DFT results

Within DFT-PBEsol, the band of the C-H stretch of CH bonded to two C and Hf (5 modes per cell) at the reacting site after the step O-H* + (O)2Hf(C5H5)(NMe2)* → (O)3Hf(C5H5)* + HNMe2 (earlier: HfCp(NMe2)3 binds at O-H and loses NMe2 as HNMe2, then the grafted group loses NMe2 as HNMe2 to another O-H) on amorphous SiO2 with 4.1 OH per nm² (1.5 nm² cell) (remark: one small patch, and a learned potential made the glass; the product may have lower forms) is found to have an average interatomic distance in the bonds that stretch of 1.091 angstrom.